DFT results

H2 adsorbed on methylated amorphous SiO2 (a model of SiOCH), with 2.8 Si-CH3 and 1.4 OH per nm², carrying the product of O-H* + Mo(cht)(CO)3 → O-Mo(CO)3(cht·H)* (surface cell area 1.45 nm², p = 10 Pa) was studied in transition-state theory on r²SCAN+rVV10 (remark: not checked against measurements; one patch of a glass that a learned potential made; the precursor's own reaction is doubtful; the slab may have a lower form), where its log10(equilibrium coverage) of the molecularly adsorbed species at 250 °C, as a fraction of sites and with reactions neglected equals -7.9. Within r²SCAN+rVV10, the reaction BuSH → SBu* + H* (by S-H scission; BuSH = butanethiol) on OH-covered m-HfO2(-111) (terminal hydroxyls: 2.3 nm⁻², bridging hydroxyls: 2.3 nm⁻²) (simulation cell cross-section 1.31 nm²) (remark: not checked against measurements) is found to have a reaction energy from the separated reactants to the adsorbed products of -1.22 eV. Within transition-state theory on rev-vdW-DF2//r²SCAN+rVV10, the reaction Ru(tmm)(CO)3 → Ru(tmm)(CO)2* + CO* (Ru(tmm)(CO)3 = tricarbonyl(trimethylenemethane)ruthenium) at a full inhibitor layer of acetone (bound by acetone → C3H5O* + ½ H2; 4.4 per nm²), less one molecule per cell, on bare ruthenium(0001) (surface cell area 1.57 nm², p = 10 Pa) (remark: not checked against measurements; a lower path may exist; from a constrained structure, not a true saddle; the inhibitors move aside, over an unknown barrier; the rate leaves out the wait in a deeper state, so may be far too fast; the top may be a constrained point on the way into the layer; with estimated vibrations) is found to have a log k (base 10, k in s⁻¹) for the surface reaction from the adsorbed state at 250 °C of 5.1. The reaction Ru(tmm)(CO)3 → Ru(tmm)(CO)2* + CO* (Ru(tmm)(CO)3 = tricarbonyl(trimethylenemethane)ruthenium) at a full inhibitor layer of phenol (bound by phenol → C6H5O* + ½ H2; 5.6 per nm²) on clean TiN(100) (surface cell area 1.78 nm², p = 10 Pa) was studied in transition-state theory on rev-vdW-DF2//r²SCAN+rVV10 (remark: not checked against measurements; a surface atom is drawn up, over an unknown barrier; from a constrained structure, not a true saddle; the final products' energy is unknown; with estimated vibrations), where its log10 of the site-normalised net rate (s⁻¹) at 150 °C, parallel reactions not considered equals -70.4, its log10 of the site-normalised net rate (s⁻¹) at 250 °C, parallel reactions not considered equals -57.4 and its log10 of the site-normalised net rate (s⁻¹) at 350 °C, parallel reactions not considered equals -48.6.